With vdW-DF, we obtain for tetragonal Sn3PbF12 [#123] (remark: doubtful: it includes the strain energy of another functional's geometry) an E_mix (ref. SnF3 and PbF3, both Fm-3m) of -16.02 meV/atom.